{"formula": "amorphous In-Ga-Zn oxide (In:Ga:Zn = 10:1:1)", "case": "In atom (neighbours O at 2.05, 2.06, 2.13, 2.24 and 2.25 Å; nearest metal In at 3.10 Å; 3.58 Å from the defect) at an O vacancy (charge +2; the missing O was bonded to 2 In and 1 Ga; nearest metals Ga at 1.3 Å, In at 2.4 Å, In at 2.5 Å, Zn at 2.9 Å and In at 3.3 Å)", "xc": "LAK ΔSCF on r²SCAN geometries", "remark": "not checked against measurements; a learned potential made the glass; includes a lasting rearrangement of the glass; without the cell's charged background, about 0.2 eV higher per unit of positive charge", "In 3d binding energy relative to the average for indium in the defect-free film [eV]": -0.19}
{"formula": "amorphous In-Ga-Zn oxide (In:Ga:Zn = 1:1:2)", "case": "In atom (with a share of the trapped electrons; neighbours O at 2.07, 2.20, 2.23, 2.35 and 2.40 Å; nearest metal Zn at 3.02 Å; 1.93 Å from the defect) at an O vacancy (charge 0; the missing O was bonded to 2 In, 1 Ga and 1 Zn; nearest metals Ga at 1.6 Å, In at 1.9 Å, Zn at 2.3 Å, In at 2.7 Å and Ga at 3.0 Å)", "xc": "r²SCAN ΔSCF", "remark": "not checked against measurements; a learned potential made the glass; includes a lasting rearrangement of the glass", "In 3d binding energy relative to the average for indium in the defect-free film [eV]": -0.31}
{"formula": "amorphous phase of In-Ga-Zn-O with 3:2:1 cation stoichiometry", "case": "In atom (neighbours O at 2.07, 2.17, 2.18 and 2.28 Å; H at 1.75 Å; nearest metal Ga at 3.22 Å; 1.75 Å from the defect) at interstitial H (charge -1; as H on metal; nearest metals In at 1.8 Å, Ga at 2.5 Å, Zn at 2.7 Å, In at 3.0 Å and Ga at 3.1 Å)", "xc": "HSE06 ΔSCF on r²SCAN geometries", "remark": "not checked against measurements; a learned potential made the glass; usually not the lowest form at this charge; without the cell's charged background, about 0.2 eV higher per unit of positive charge", "In 3d binding energy relative to the average for indium in the defect-free film [eV]": -0.25}
{"formula": "amorphous phase of In-Ga-Zn-O with 2:1:3 cation stoichiometry", "case": "In atom (neighbours O at 2.13, 2.16, 2.18, 2.23 and 2.26 Å; H at 1.96 Å; nearest metal Zn at 3.08 Å; 1.96 Å from the defect) at an O vacancy holding two H (charge 0; as two H on metals; the missing O was bonded to 3 In and 1 Zn; nearest metals In at 2.0 Å, In at 2.1 Å, Zn at 2.5 Å, In at 2.6 Å and Zn at 3.2 Å)", "xc": "r²SCAN ΔSCF", "remark": "not checked against measurements; a learned potential made the glass", "In 3d binding energy relative to the average for indium in the defect-free film [eV]": 0.03}
{"formula": "amorphous indium-gallium oxide (1:1 In:Ga)", "case": "In atom (with a share of the trapped electrons; neighbours O at 2.07, 2.17, 2.48 and 2.62 Å; nearest metal In at 2.73 Å; 2.67 Å from the defect) at interstitial H (charge -1; as a hydroxyl; nearest metals Ga at 2.4 Å, Ga at 2.6 Å, Ga at 2.6 Å, In at 2.7 Å and In at 3.4 Å)", "xc": "LAK ΔSCF on r²SCAN geometries", "remark": "not checked against measurements; a learned potential made the glass; metals trap two of the electrons, and in HSE06 such forms are almost never as stable as charge +1; without the cell's charged background, about 0.2 eV higher per unit of positive charge", "In 3d binding energy relative to the average for indium in the defect-free film [eV]": -0.26}
{"formula": "amorphous In2O3", "case": "In atom (neighbours O at 2.14, 2.15, 2.16, 2.18 and 2.34 Å; H at 1.96 Å; nearest metal In at 3.25 Å; 1.96 Å from the defect) at an O vacancy holding two H (charge +2; as one H on metal and a hydroxyl; the missing O was bonded to 4 In; nearest metals In at 2.1 Å, In at 2.1 Å, In at 2.4 Å, In at 2.6 Å and In at 3.5 Å)", "xc": "r²SCAN ΔSCF", "remark": "not checked against measurements; a learned potential made the glass; without the cell's charged background, about 0.2 eV higher per unit of positive charge", "In 3d binding energy relative to the average for indium in the defect-free film [eV]": 0.29}
{"formula": "amorphous InGaZnO4 of low density (5.53 g/cm³)", "case": "In atom (neighbours O at 2.07, 2.08, 2.09, 2.11 and 2.20 Å; nearest metal In at 2.98 Å; 2.6 Å from the defect) at interstitial H (charge +1; as a hydroxyl; nearest metals In at 2.5 Å, In at 2.6 Å, Ga at 2.9 Å, In at 3.2 Å and In at 3.5 Å)", "xc": "LAK ΔSCF on r²SCAN geometries", "remark": "not checked against measurements; a learned potential made the glass; without the cell's charged background, about 0.2 eV higher per unit of positive charge", "In 3d binding energy relative to the average for indium in the defect-free film [eV]": 0.48}
{"formula": "amorphous phase of In-Ga-Zn-O with 1:3:6 cation stoichiometry", "case": "In atom (neighbours O at 2.06, 2.08, 2.11, 2.12 and 2.23 Å; nearest metal Zn at 3.19 Å), defect-free quenched configuration #5", "xc": "LAK ΔSCF on r²SCAN geometries", "remark": "not checked against measurements; a learned potential made the glass", "In 3d binding energy relative to the average for indium in the defect-free film [eV]": -0.02}
{"formula": "amorphous indium-gallium oxide (3:1 In:Ga)", "case": "In atom (neighbours O at 2.05, 2.15, 2.21, 2.25 and 2.32 Å; H at 1.94 Å; nearest metal In at 3.01 Å; 1.94 Å from the defect) at an O vacancy holding one H (charge +1; as H on metal; the missing O was bonded to 4 In; nearest metals In at 2.2 Å, In at 2.4 Å, In at 2.6 Å, In at 2.7 Å and Ga at 2.9 Å)", "xc": "HSE06 ΔSCF on r²SCAN geometries", "remark": "not checked against measurements; a learned potential made the glass; without the cell's charged background, about 0.2 eV higher per unit of positive charge", "In 3d binding energy relative to the average for indium in the defect-free film [eV]": -0.07}
{"formula": "amorphous phase of In-Ga-Zn-O with 4:1:1 cation stoichiometry", "case": "In atom (neighbours O at 2.06, 2.10, 2.14, 2.19 and 2.45 Å; nearest metal In at 3.09 Å; 2.26 Å from the defect) at an O vacancy (charge +2; the missing O was bonded to 3 In; nearest metals In at 2.3 Å, In at 2.5 Å, In at 2.8 Å, In at 3.0 Å and In at 3.1 Å)", "xc": "LAK ΔSCF on r²SCAN geometries", "remark": "not checked against measurements; a learned potential made the glass; without the cell's charged background, about 0.2 eV higher per unit of positive charge", "In 3d binding energy relative to the average for indium in the defect-free film [eV]": 0.71}
{"formula": "amorphous phase of In-Ga-Zn-O with 2:3:1 cation stoichiometry", "case": "In atom (neighbours O at 2.04, 2.07, 2.11 and 2.21 Å; H at 1.85 Å; nearest metal Ga at 3.16 Å; 1.85 Å from the defect) at an O vacancy holding two H (charge 0; as two H on metals; the missing O was bonded to 1 In and 2 Ga; nearest metals Ga at 2.0 Å, In at 2.1 Å, Ga at 2.5 Å, In at 3.0 Å and Ga at 3.4 Å)", "xc": "LAK ΔSCF on r²SCAN geometries", "remark": "not checked against measurements; a learned potential made the glass", "In 3d binding energy relative to the average for indium in the defect-free film [eV]": -0.23}
{"formula": "amorphous indium-gallium oxide (2:1 In:Ga)", "case": "In atom (with a share of the trapped electrons; neighbours O at 2.08, 2.15, 2.27 and 2.33 Å; nearest metal In at 2.83 Å; 1.94 Å from the defect) at an O vacancy (charge 0; the missing O was bonded to 2 In and 1 Ga; nearest metals In at 1.7 Å, In at 1.9 Å, Ga at 2.0 Å, In at 3.6 Å and In at 3.8 Å)", "xc": "LAK ΔSCF on r²SCAN geometries", "remark": "not checked against measurements; a learned potential made the glass", "In 3d binding energy relative to the average for indium in the defect-free film [eV]": -0.55}
{"formula": "amorphous InGaZn4O7 capped with amorphous HfO2", "case": "In atom (bonded to 5 O at 2.11 to 2.20 Å; 5.0 Å from the defect's centre; 2.9 Å into the amorphous InGaZn4O7 from the interface) at an O vacancy with added 2 H (charge +4; 2.0 Å into the amorphous InGaZn4O7 from the interface) in a stack", "xc": "r²SCAN ΔSCF on HSE06 geometries", "remark": "atoms' shifts narrowly missed their lab check; one small model of the interface; includes a wider rearrangement of the stack; the passivant doesn't stay bonded at the defect", "In 3d binding energy shift relative to the average inside the defect-free amorphous InGaZn4O7 [eV]": 0.83}
{"formula": "amorphous HfO2 on amorphous In2O3", "case": "In atom (bonded to 5 O at 2.08 to 2.18 Å; 2.5 Å from the defect's centre; 1.3 Å into the amorphous In2O3 from the interface) at an O vacancy with 2 N in place of 2 O beside it (charge +6; 1.3 Å into the amorphous In2O3 from the interface) in a stack", "xc": "r²SCAN ΔSCF on HSE06 geometries", "remark": "atoms' shifts narrowly missed their lab check; one small model of the interface; includes a wider rearrangement of the stack; an unsure alignment; atoms move off their sites", "defect-induced shift in the In 3d binding energy of the same atom [eV]": 0.55}
{"formula": "amorphous phase of In-Ga-Zn-O with 2:1:2 cation stoichiometry", "case": "In atom (with a share of the trapped electrons; neighbours O at 2.06, 2.22, 2.22 and 2.25 Å; nearest metal In at 2.84 Å; 2.06 Å from the defect) at an O vacancy with one H 2.9 Å away (charge -1; as H on metal; the missing O was bonded to 2 Ga and 1 Zn; the metals nearest to the vacant site are In at 2.1 Å, In at 2.1 Å, Zn at 2.2 Å, Zn at 3.3 Å and Ga at 3.4 Å)", "xc": "HSE06 ΔSCF on r²SCAN geometries", "remark": "not checked against measurements; a learned potential made the glass; it may ionize in a larger cell; metals trap two of the electrons, and in HSE06 such forms are almost never as stable as charge +1; includes a lasting rearrangement of the glass; without the cell's charged background, about 0.2 eV higher per unit of positive charge", "In 3d binding energy relative to the average for indium in the defect-free film [eV]": -0.52}
{"formula": "amorphous phase of In-Ga-Zn-O with 5:1:3 cation stoichiometry", "case": "In atom (with a share of the trapped electrons; neighbours O at 2.11, 2.19, 2.20 and 2.22 Å; nearest metal In at 2.96 Å; 1.9 Å from the defect) at an O vacancy (charge 0; the missing O was bonded to 4 In; nearest metals In at 1.8 Å, In at 1.9 Å, In at 1.9 Å, In at 3.6 Å and In at 3.7 Å)", "xc": "LAK ΔSCF on r²SCAN geometries", "remark": "not checked against measurements; a learned potential made the glass", "In 3d binding energy relative to the average for indium in the defect-free film [eV]": -0.16}
{"formula": "amorphous indium-zinc oxide (2:1 In:Zn)", "case": "In atom (neighbours O at 2.09, 2.11, 2.11, 2.16 and 2.36 Å; H at 1.98 Å; nearest metal Zn at 3.31 Å; 1.95 Å from the defect) at an O vacancy holding one H (charge +1; as H on metal; the missing O was bonded to 3 In and 1 Zn; nearest metals In at 1.9 Å, In at 2.3 Å, In at 2.3 Å, Zn at 2.7 Å and In at 3.3 Å)", "xc": "r²SCAN ΔSCF", "remark": "not checked against measurements; a learned potential made the glass; without the cell's charged background, about 0.2 eV higher per unit of positive charge", "In 3d binding energy relative to the average for indium in the defect-free film [eV]": -0.37}
{"formula": "amorphous phase of In-Ga-Zn-O with 2:1:1 cation stoichiometry", "case": "In atom (neighbours O at 2.06, 2.08, 2.12, 2.12 and 2.39 Å; nearest metal In at 3.10 Å; 2.15 Å from the defect) at an O vacancy (charge +2; the missing O was bonded to 3 In and 1 Ga; nearest metals In at 2.2 Å, In at 2.3 Å, Ga at 2.4 Å, In at 2.5 Å and In at 3.3 Å)", "xc": "HSE06 ΔSCF on r²SCAN geometries", "remark": "not checked against measurements; a learned potential made the glass; without the cell's charged background, about 0.2 eV higher per unit of positive charge", "In 3d binding energy relative to the average for indium in the defect-free film [eV]": 0.64}
{"formula": "amorphous indium-zinc oxide (1:3 In:Zn)", "case": "In atom (with a share of the trapped electrons; neighbours O at 2.12, 2.23, 2.26, 2.26 and 2.45 Å; nearest metal In at 3.04 Å; 2.0 Å from the defect) at an O vacancy (charge 0; the missing O was bonded to 2 In and 2 Zn; nearest metals In at 1.5 Å, In at 2.0 Å, Zn at 2.5 Å, Zn at 2.9 Å and Zn at 3.0 Å)", "xc": "r²SCAN ΔSCF", "remark": "not checked against measurements; a learned potential made the glass; includes a lasting rearrangement of the glass", "In 3d binding energy relative to the average for indium in the defect-free film [eV]": -0.21}
{"formula": "amorphous indium-zinc oxide (1:1 In:Zn)", "case": "In atom (with a share of the trapped electrons; neighbours O at 2.12, 2.19 and 2.29 Å; nearest metal Zn at 2.90 Å; 3.8 Å from the defect) at interstitial H (charge -1; as a hydroxyl; nearest metals Zn at 2.3 Å, Zn at 2.5 Å, In at 2.8 Å, Zn at 3.3 Å and In at 3.3 Å)", "xc": "HSE06 ΔSCF on r²SCAN geometries", "remark": "not checked against measurements; a learned potential made the glass; it may ionize in a larger cell; metals trap two of the electrons, and in HSE06 such forms are almost never as stable as charge +1; without the cell's charged background, about 0.2 eV higher per unit of positive charge", "In 3d binding energy relative to the average for indium in the defect-free film [eV]": -1.18}
{"formula": "amorphous phase of In-Ga-Zn-O with 5:1:6 cation stoichiometry", "case": "In atom (with a share of the trapped electrons; neighbours O at 2.11, 2.14, 2.23 and 2.51 Å; nearest metal Zn at 2.83 Å; 1.56 Å from the defect) at an O vacancy with one H 3.3 Å away (charge -1; as H on metal; the missing O was bonded to 2 In and 2 Zn; the metals nearest to the vacant site are In at 1.6 Å, Zn at 1.8 Å, Zn at 2.0 Å, Zn at 2.3 Å and Zn at 3.6 Å)", "xc": "r²SCAN ΔSCF", "remark": "not checked against measurements; a learned potential made the glass; it may ionize in a larger cell; metals trap two of the electrons, and in HSE06 such forms are almost never as stable as charge +1; without the cell's charged background, about 0.2 eV higher per unit of positive charge", "In 3d binding energy relative to the average for indium in the defect-free film [eV]": -0.33}
{"formula": "zincblende InP", "case": "N–O defect pair (NP–OP), charge -1, atom: In with 1 N at 2.34 Å, 2 P at 2.73 Å and 1 O at 2.91 Å, 2.3 Å from the defect", "xc": "PBEsol ΔSCF on r²SCAN geometries", "remark": "such values missed their lab check, which had only other elements; one k-point can split like atoms by about 0.3 eV", "In 3d core-level shift relative to the perfect crystal [eV]": -0.82}
{"formula": "monoclinic HfO2", "sg": "P21/c, no. 14", "case": "In–Sn defect pair (InHf–SnHf), charge -1, atom: In with 7 O at 2.10 to 2.39 Å, part of the defect", "xc": "HSE06 ΔSCF on r²SCAN geometries", "remark": "such values missed their lab check, which had only other elements", "In 3d BE shift referenced to the indium-on-hafnium defect with charge -1 [eV]": 0.02}
{"formula": "amorphous phase of In-Ga-Zn-O with 3:1:2 cation stoichiometry", "case": "In atom (with a share of the trapped electrons; neighbours O at 2.20, 2.26, 2.28, 2.40 and 2.59 Å; nearest metal In at 2.90 Å; 2.02 Å from the defect) at an O vacancy (charge 0; the missing O was bonded to 4 In; nearest metals In at 2.0 Å, In at 2.1 Å, In at 2.2 Å, In at 2.6 Å and Ga at 3.5 Å)", "xc": "r²SCAN ΔSCF", "remark": "not checked against measurements; a learned potential made the glass; includes a lasting rearrangement of the glass", "In 3d binding energy relative to the average for indium in the defect-free film [eV]": -0.19}
{"formula": "amorphous indium-zinc oxide (1:2 In:Zn)", "case": "In atom (with a share of the trapped electrons; neighbours O at 2.14, 2.16, 2.27 and 2.35 Å; nearest metal Zn at 2.67 Å; 1.74 Å from the defect) at an O vacancy (charge 0; the missing O was bonded to 2 In and 1 Zn; nearest metals Zn at 1.6 Å, In at 1.7 Å, In at 1.8 Å, In at 3.3 Å and Zn at 3.6 Å)", "xc": "HSE06 ΔSCF on r²SCAN geometries", "remark": "not checked against measurements; a learned potential made the glass", "In 3d binding energy relative to the average for indium in the defect-free film [eV]": -0.02}
{"formula": "amorphous phase of In-Ga-Zn-O with 3:1:1 cation stoichiometry", "case": "In atom (with a share of the trapped electrons; neighbours O at 2.12, 2.16 and 2.25 Å; nearest metal Zn at 2.80 Å; 1.58 Å from the defect) at an O vacancy with one H 2.2 Å away (charge -1; as H on metal; the missing O was bonded to 2 In and 1 Zn; the metals nearest to the vacant site are In at 1.6 Å, Zn at 1.7 Å, In at 2.4 Å, Ga at 3.3 Å and In at 3.5 Å)", "xc": "LAK ΔSCF on r²SCAN geometries", "remark": "not checked against measurements; a learned potential made the glass; it may ionize in a larger cell; metals trap two of the electrons, and in HSE06 such forms are almost never as stable as charge +1; without the cell's charged background, about 0.2 eV higher per unit of positive charge", "In 3d binding energy relative to the average for indium in the defect-free film [eV]": -0.44}
{"formula": "amorphous InGaZnO4 capped with amorphous Al2O3", "case": "In atom (bonded to 4 O at 2.07 to 2.31 Å and 1 S at 2.46 Å; bonded to the added S; 1.2 Å into the amorphous InGaZnO4 from the interface) at an O vacancy with added S (charge 0; 0.3 Å into the amorphous Al2O3 from the interface) in a stack", "xc": "HSE06 ΔSCF", "remark": "atoms' shifts narrowly missed their lab check; one small model of the interface; includes a wider rearrangement of the stack", "In 3d binding energy shift relative to the average inside the defect-free amorphous InGaZnO4 [eV]": 0.52}
{"formula": "amorphous indium-zinc oxide (5:1 In:Zn)", "case": "In atom (neighbours O at 2.07, 2.13, 2.18 and 2.19 Å; H at 1.85 Å; nearest metal In at 3.15 Å; 1.85 Å from the defect) at an O vacancy holding two H (charge 0; as two H on metals; the missing O was bonded to 3 In; nearest metals In at 2.0 Å, In at 2.1 Å, In at 2.2 Å, In at 3.3 Å and Zn at 3.3 Å)", "xc": "r²SCAN ΔSCF", "remark": "not checked against measurements; a learned potential made the glass", "In 3d binding energy relative to the average for indium in the defect-free film [eV]": 0.42}